When a neutral indium antisite on the aluminum site in rhombohedral AlGaIn2O6 in R3 (40 atoms per supercell, pure elements as reference) is calculated with PBEsol (remark: doubtful), the energy of formation is 4.27 eV.
When the neutral silicon vacancy (4-fold site) in trigonal C2GeSi2Sn in P3m1 (24 atoms per supercell, pure elements as reference) is calculated with optB88-vdW (remark: doubtful: it includes the strain energy of another functional's geometry), the energy of formation is 0.69 eV.
When the neutral niobium vacancy in monoclinic C5Hf3Nb2 in C2/m (30 atoms per supercell, pure elements as reference) is calculated with PBEsol (remark: doubtful: it relaxed to a cell whose proportions differ from the given one's by over 8%), the energy of formation is 7.63 eV.
When the neutral zinc vacancy in cubic ordered ZnTe0.25Se0.75 in P-43m (32 atoms per supercell, pure elements as reference) is calculated with PET-OMat-S (machine-learned potential), the energy of formation is 2.63 eV.
We ran PBE on a neutral indium antisite on the phosphorus site (site 2 of 2) in trigonal AsIn3P2 in P3m1 (24 atoms per supercell, pure elements as reference) (remark: doubtful) and found that its energy of formation is 2.06 eV.
When a neutral Os vacancy in FeSi-type OsSi in P213 (32-atom cell, Si-rich) is calculated with PET-OMat-S (machine-learned potential), the energy of formation is -0.44 eV.
When the neutral oxygen vacancy (site 3 of 4) in orthorhombic GeO8Si2Sn in Imm2 (36 atoms per supercell, pure elements as reference) is calculated with r2SCAN, the energy of formation is 5.21 eV.
We ran PBE on a neutral Pd vacancy in PdAu in R-3m (32-atom cell, Pd-rich) (remark: doubtful: it includes the strain energy of another functional's geometry) and found that its energy of formation is 1.10 eV.
When a neutral selenium antisite on the sulfur site (next to 3 Cr) in trigonal CrMoS2Se2 in P3m1 (24 atoms per supercell, pure elements as reference) is calculated with LDA (remark: doubtful: it includes the strain energy of another functional's geometry), the energy of formation is 0.45 eV.
We ran MACE-MPA-0 (machine-learned potential) on the neutral sulfur vacancy (site 2 of 4) in triclinic Ga4HgS8Zn in P1 (28 atoms per supercell, pure elements as reference) and found that its energy of formation is 2.71 eV.
We ran rVV10 on a neutral gallium antisite on the antimony site in zinc blende GaSb (supercell of 32 atoms, under antimony-rich conditions) (remark: doubtful: it includes the strain energy of another functional's geometry) and found that its energy of formation is 0.70 eV.
When the neutral selenium vacancy in hexagonal SSeW in P-6m2 (24 atoms per supercell, pure elements as reference) is calculated with PBE+D3(BJ), the energy of formation is 2.84 eV.
We ran PBEsol on the neutral titanium vacancy in a sheet of PTe2TiZr (35 atoms per supercell, pure elements as reference) and found that its energy of formation is 4.04 eV.
We ran PBEsol+D3(BJ) on a neutral As-on-Sb antisite in In2AlAs2Sb in Imm2 (30-atom cell, from the pure elements) (remark: doubtful: it includes the strain energy of another functional's geometry) and found that its energy of formation is -0.16 eV.
We ran PET-MAD-S 1.6 (machine-learned potential) on a neutral Ta vacancy in Ta2Si in I4/mcm (24-atom cell, Ta-rich) and found that its energy of formation is 3.04 eV.
We ran PET-MAD-S 1.6 (machine-learned potential) on a neutral Nb-on-W antisite in NbWAlC in P-6m2 (32-atom cell, from the pure elements) and found that its energy of formation is -1.29 eV.
When a neutral copper antisite on the selenium site in tetragonal CuLaOSe in P4/nmm (32 atoms per supercell, pure elements as reference) is calculated with PBEsol, the energy of formation is 3.55 eV.
We ran PBE on a neutral tungsten antisite on the sulfur site in a sheet of S2W (supercell of 36 atoms, under tungsten-rich conditions) and found that its energy of formation is 5.45 eV.
When a neutral Al-on-P antisite in Al4As3P in P-43m (64-atom cell, from the pure elements) is calculated with PET-OMat-S (machine-learned potential), the energy of formation is 3.81 eV.
We ran PBEsol on a neutral fluorine interstitial defect in hexagonal ordered Sn0.25Ge0.75 in P63mc (supercell of 32 atoms, under germanium-rich conditions) (remark: doubtful: it includes the strain energy of another functional's geometry) and found that its energy of formation is -2.58 eV.
When the neutral silicon vacancy (site 6 of 7) in triclinic ordered Sn0.0625Si0.4375Ge0.5 in P1 (32 atoms per supercell, pure elements as reference) is calculated with PBE (remark: doubtful), the energy of formation is 2.11 eV.
We ran LDA on a neutral Li interstitial in CuAlTi2O6 in R3 (40-atom cell, from the pure elements) (remark: doubtful: it includes the strain energy of another functional's geometry) and found that its energy of formation is -0.34 eV.
We ran r2SCAN on the neutral gold vacancy (site 3 of 3) in rhombohedral Au5CuSn6 in R-3 (24 atoms per supercell, pure elements as reference) and found that its energy of formation is 0.59 eV.
We ran r2SCAN on a neutral selenium interstitial in hexagonal NbSe4W in P-6m2 (54 atoms per supercell, pure elements as reference) (remark: doubtful: it includes the strain energy of another functional's geometry) and found that its energy of formation is 2.50 eV.
When a neutral C vacancy (site 2 of 3) in ZrTa5C6 in P-3m1 (36-atom cell, from the pure elements) is calculated with rev-vdW-DF2 (remark: doubtful: it includes the strain energy of another functional's geometry), the energy of formation is 0.67 eV.
We ran AM05 on a neutral fluorine interstitial defect in rhombohedral ordered Mg0.5Zn0.5O in R-3m (28 atoms per supercell, pure elements as reference) (remark: doubtful: it includes the strain energy of another functional's geometry) and found that its energy of formation is 2.18 eV.
When a neutral Ti-on-Se antisite (site 7 of 7) in TiPt3SSe7 in Pm (24-atom cell, from the pure elements) is calculated with PBE (remark: doubtful: it includes the strain energy of another functional's geometry), the energy of formation is 0.69 eV.
When the neutral nitrogen vacancy (next to 2 In, 3 Sc and 1 Y) in tetragonal InN4Sc2Y in I-4m2 (40-atom supercell at -0.75% equibiaxial strain parallel to (001), pure elements as reservoirs) is calculated with PET-OMat-S (machine-learned potential), the energy of formation is 1.74 eV.
We ran PBE on the neutral nitrogen vacancy (site 8 of 8) in monoclinic ordered Ge0.5Si2.5N4 in Pm (28 atoms per supercell, pure elements as reference) and found that its energy of formation is 5.37 eV.
We ran PBEsol on a neutral Hg vacancy (next to 1 S and 3 Se) in Hg2Zn3S2Se3 in Cm (30-atom cell, from the pure elements) and found that its energy of formation is 1.40 eV.
When the neutral vanadium vacancy in tetragonal NbO4V in P-421m (24 atoms per supercell, pure elements as reference) is calculated with PBEsol, the energy of formation is 3.52 eV.
We ran PBEsol on a neutral sulfur antisite on the antimony site in rhombohedral MnS3Sb in R-3 (30 atoms per supercell, pure elements as reference) (remark: doubtful: it includes the strain energy of another functional's geometry) and found that its energy of formation is 1.20 eV.